Task: estimate the HSE06 result for a V_{Si} center in 3C-CSi (F-43m) (3C host, spin-1/2 center with charge +1, roughly C_2v symmetric) (remark: a lower, rearranged state exists; the state is in doubt; may be spin-contaminated).
Answer: total spin population on the C atoms 0.96 electrons and total spin population on the Si atoms 0.04 electrons

Q: What does r2SCAN+rVV10 give for (1-ethyl-1,4-cyclohexadiene)(ethylbenzene)ruthenium adsorbed on β-Si3N4(0001) surface terminated with 6.0 OH nm⁻² and 6.0 NH nm⁻² (in-plane cell area 1.50 nm²) (remark: the slab has a lower form)?
A: The change in the cell's dipole moment on adsorption (positive if its positive end points outward) is 0.71 e Å, the shift in the adsorption energy due to zero-point vibrations is 0.04 eV and the ΔS_ads^harm at 250 °C, 1 bar is -200 J/(mol K).

Q: What does r2SCAN-D4//ωB97X-D3(BJ) give for gaseous TiFCl (name: chlorofluorotitanium) (remark: the singlet is spin-contaminated, so the true gap is probably about twice this)?
A: The S–T gap E_singlet − E_triplet (without ZPVE) is 0.44 eV.

Task: estimate the ωB97M-V//ωB97X-D3(BJ) result for the gas-phase dissociation SiCl3(dmp)⁻ → SiCl2(dmp)⁻ (as loosely held pieces) + Cl (dmp: 3-dimethylaminopropyl) (remark: not checked against measurements).
Answer: reaction energy for dissociation at 0 K 2.86 eV

Q: What does r2SCAN give for polar orthorhombic (Pca21) HfO2 with Al on 6.25% of the cation sites, Si on 3.12% of the cation sites and compensating vacancies on 1.56% of the O sites (stress-free, one quasi-random Hf29Al2SiO63 cell, uniform polarization reversal with the polar and spacer layers swapping roles) (remark: not checked against measurements; the saddle didn't fully converge)?
A: The polarisation switching barrier is 35.1 meV per formula unit.

Task: estimate the r2SCAN+rVV10 result for an Al atom (in C4H10Al; bonded to 2 C, and to O and 2 Ir of the surface) of reacted AlEt3 (split into C4H10Al (on Ir and O) and C2H5 (on O)) on (2×2) phase of fcc-site O on Ir(111) at 1/4 ML coverage (surface coverage 0.98 nm⁻²) (remark: other products may be lower).
Answer: d_min(Al–C) 1.96 Å, d_max(Al–C) 2.25 Å, length of the Al-O bond to the substrate 1.79 Å, distance from Al to the nearest surface Ir atom 2.46 Å, max. Al-Ir bond length (adsorbate-substrate) 2.62 Å and vertical distance above the highest heavy atom of the adsorbate-free surface 0.9 Å

Q: What does PBEsol + harmonic transition-state theory on rescaled r2SCAN geometries and vibrations give for C_{i} diffusion in intermetallic TiAl (P4/mmm) (highest-D direction, (001) in-plane, exposed to CH4 and H2 each at 1 bar, Henrian behavior and no compound precipitation assumed) (remark: not checked against measurements; run without spin, though r2SCAN would give the crystal moments; reaching this path from the most stable site may cost more; beyond the dilute limit, so only a formal value)?
A: The log₁₀ of the permeability Φ (atoms m⁻¹ s⁻¹) at 100 °C is -8.0, the log₁₀ of the permeability Φ (atoms m⁻¹ s⁻¹) at 400 °C is 8.0 and the log₁₀ of the permeability Φ (atoms m⁻¹ s⁻¹) at 800 °C is 15.8.

Q: What does HSE06 + Boltzmann transport with a constant relaxation time give for B2 YAu (Pm-3m) (r2SCAN structure) (remark: the same calculation in r2SCAN missed its lab check on Hall coefficients for a constant mean free path)?
A: The normal Hall coefficient at 295 K (low field, negative for n-type conduction) is 0.604 ×10⁻¹⁰ m³/C.

Task: estimate the DD-r2SCAN result for a Te_{O} center in beta-Ga2O3 (O site type: 3 × Ga at mean 1.91 Å, spin polarization 1 μB at q = +1 and 0 μB at q = 0) (remark: one charge is never the lowest (negative U)).
Answer: trap level Et − Ev (1+/0) 2.76 eV and trap depth Ec − Et (1+/0) 2.78 eV

Q: What does PBEsol ΔSCF on HSE06 geometries give for a Si atom (bonded to 4 O at 1.60 to 1.68 Å; 2.3 Å from the defect's centre; 2.9 Å into the amorphous SiO2 from the interface) at an O vacancy (charge +2; 4.6 Å into the amorphous SiO2 from the interface) in a stack of orthorhombic Hf0.5Zr0.5O2(100) film on an amorphous SiO2 substrate (remark: atoms' shifts narrowly missed their lab check; one small model of the interface; the alloy is an ordered stand-in; atoms move off their sites; the frozen core made Si's shifts 12% too large in test molecules)?
A: The Si 2p core-level shift with respect to the mean binding energy in the interior of a-SiO2 without the defect is 0.51 eV, the initial-state part of ΔEB(Si 2p) w.r.t. the mean EB of interior sites in amorphous SiO2 with the defect absent is 0.71 eV and the Si 2p final-state shift, referenced to the mean peak position in the interior of the pristine amorphous SiO2 is -0.20 eV.

Q: What does rev-vdW-DF2//r2SCAN+rVV10 give for the reaction Mo(NtBu)2(NMe2)2 → Mo(NtBu)2(NMe2)* + NMe2* (Mo(NtBu)2(NMe2)2 = bis(tert-butylimido)bis(dimethylamido)molybdenum) at a full inhibitor layer of aniline (bound by aniline → C6H6N* + ½ H2; 2.6 per nm²), less one molecule per cell, on pristine Mo(110) (in-plane cell area 1.54 nm²) (remark: not checked against measurements; a product has no bond to the surface, and might desorb)?
A: The energy change of reaction from isolated reactants to adsorbed products is -0.88 eV.

Q: What does optB88-vdW//rev-vdW-DF2 give for Ta(CH3O)5(NH3) adsorbed on N-terminated ε-TaN(10-11) (remark: the same calculation in rev-vdW-DF2 missed its lab check)?
A: The energy of formation from Ta(s), CH4(g), H2O(g), NH3(g) and H2(g) is -3.77 eV.

Task: estimate the r2SCAN on r2SCAN+rVV10 geometries result for an O atom (in C5H3F6O2; bonded to C, and to Si of the surface; accepting an H bond from O) of reacted hexafluoroacetylacetone (enol) (turned into C5H3F6O2 (with H from the slab, on Si)) on H-terminated Si(100)-(2×1) (one H per dimer atom) (surface coverage 0.85 nm⁻²) (remark: other products may be lower).
Answer: ground-state partial charge on O from Bader analysis -1.39 e, Bader charge of O with the core hole (hole charge included) -0.82 e and change in adsorbate Bader electron population from the ground state to the core-hole state (overestimates electron transfer) 0.19

Q: What does PBEsol give for rutile TiO2 ((001) film strained 25% of the way to the lattice of SnO2, space group I212121, the ideal rutile cell's axes a ≤ b) (remark: the same calculation in r2SCAN+rVV10 missed its lab check; its symmetry isn't settled; r2SCAN+rVV10 missed a lab check of how strain shifts anatase's soft mode; undoped rutile TiO2 comes out much too soft)?
A: The frequency of the a-polarised soft phonon is 97 cm^-1, the b-axis soft-mode frequency is 97 cm^-1, the ω_soft (E ∥ c) is 92 cm^-1, the a-axis soft-mode contribution normalized to the a-axis ionic dielectric constant is 0.17, the relative weight of the soft mode in the phonon part of the permittivity (E ∥ b) is 0.17 and the ratio of the soft-mode dielectric strength to the ionic permittivity along c is 0.98.

Q: What does scalar-relativistic ωB97M-V give for a two-atom system of uncharged N and Br in free space (lowest-lying state found, central collision (b = 0), energy in the centre-of-mass frame) (remark: not checked against measurements)?
A: The minimum internuclear distance at a collision energy of 1000 eV is 0.3987 Å and the minimum internuclear distance at a collision energy of 3000 eV is 0.2519 Å.

Task: estimate the HISS result for missing oxygen atom in amorphous In-Ga-Zn oxide with In, Ga and Zn in the atomic ratio 10:1:1 (S4 (177-atom structural model)) (remark: a learned potential made the glass; not checked against measurements; a lower path may be missing).
Answer: effective long-range hopping barrier with the deepest site as energy zero, charge +2 1.33 eV

Q: What does ωB97M-V/C-PCM//B3LYP-D4 give for water attack on the SiN_x model cluster Si(NH2)2F-NH2 in the aqueous phase with rupture of the Si–N bond (alt. to lowest path found, associative mechanism, pure H₂O, 3 additional explicit H₂O) (remark: this method missed its lab check; ωB97M-V's Si-N barriers are far below those from measured etch rates)?
A: The maximum Gibbs energy rise from the reactants or any minimum to a later transition state at 25 °C is 73.8 kJ/mol.

Q: What does LAK on r2SCAN geometries give for P63mc 4H-SiC with 2.78% Sb occupancy of the C sublattice (1.3×10²¹ cm⁻³) (uncharged dopants in a regular array, each on a hexagonal site next to 4 silicon atoms, r2SCAN lattice as before doping, 3m symmetry at the dopant, SOC ignored) (remark: not checked against measurements; another form is close in energy, and other methods may prefer it; the mass is rough, as the band is strongly mixed)?
A: The zone-folding-corrected Fermi velocity ratio vF(doped)/vF(undoped band) is 0.96.

Q: What does ωB97X-D3(BJ) give for the gas-phase ligand exchange Cu(iPr-amd) + SiH2Cl2 → CuCl + SiH2ClN(C(CH3)(NCH(CH3)2))(CH(CH3)2) (iPr-amd: N,N'-diisopropylacetamidinate)?
A: The Cu-Cl bond length in the first product (bond formed by the reaction) is 2.08 Å, the MBO of the newly formed Cu–Cl bond in product 1 is 0.94, the Hirshfeld atomic charge of copper in product 1 is 0.42 e, the Si–N internuclear separation for the new bond in the second-listed product is 1.81 Å, the Mayer's bond order for the new silicon-nitrogen bond in the second-listed product is 1.38 and the Hirshfeld (stockholder) charge on the second product's Si atom is 0.32 e.

Q: What does LAK on r2SCAN geometries give for an O atom (bonded to 3 In and 1 Ga at 1.92 to 2.41 Å) in amorphous In-Ga oxide (In:Ga = 3:1) (defect-free, quenched sample 4) (remark: such values missed their lab check; a learned potential made the glass)?
A: The oxygen-17 quadrupolar coupling C_Q is -3.79 MHz.

Task: estimate the HISS result for interstitial chlorine in amorphous indium gallium zinc oxide (In:Ga:Zn = 1:2:1) (site mean, EF set to the CBM, μ = ½E(Cl2)) (remark: a learned potential made the glass; not checked against measurements).
Answer: formation energy in charge state -1 -1.43 eV

Q: What does rev-vdW-DF2 give for cyclo[C(C(C)(CH3))CHCC(CH2)CHCH]* + O* → cyclo[C(C(C)(CH3))CCC(CH2)CHCH]* + OH* on Ru(0001) (remark: this method missed its lab check; the barrier may be too low, as DFT didn't follow the whole path)?
A: The transition-state energy relative to the separately adsorbed reactants is 1.79 eV.

Task: estimate the r2SCAN+rVV10 result for single Mn atom on suspended single-layer 1H-MoTe2 with one V_Te in the top face (binding site reached from above, in-plane periodic sheet, 62 atoms per cell excluding the adatom).
Answer: HOMO energy relative to the vacuum level on the atom's side -4.97 eV and lowest unoccupied level relative to vacuum on the atom side -3.96 eV

Q: What does r2SCAN ΔSCF on r2SCAN+rVV10 geometries give for a surface Ta atom (bonded to H and 10 Ta; level with the adsorbate-free surface's top heavy atom; one of 2 alike) beside reacted MeOH (split into CH3O (on Ta) and H (on Ta)) on bare Ta(110) (coverage 0.81 per nm²) (remark: other products may be lower)?
A: The Ta 4f7/2 BE (vs. EF, one-point calibration to experiment) is 22.03 eV, the XPS chemical shift of Ta 4f7/2 from the substrate component is 0.47 eV, the Ta 4f7/2 BE shift from the substrate line (initial-state part only) is 0.58 eV and the final-state relaxation term in BE(Ta 4f7/2) − BE(substrate Ta 4f7/2) is -0.11 eV.